We ran LDA on La$_2$AlGe (space group Amm2, orthorhombic) and found that its density of electronic states g(E) within roughly 0.2 eV on either side of the Fermi level is 0.968 states/eV per atom and its mean magnitude of the group velocity on the Fermi surface is 2.502 10⁵ m/s.
When MoAu2Ag (space group P4/mmm) is calculated with optB88-vdW, the density of electronic states g(E) within roughly 0.2 eV on either side of the Fermi level is 0.598 states/eV per atom and the mean magnitude of the group velocity on the Fermi surface is 4.994 10⁵ m/s.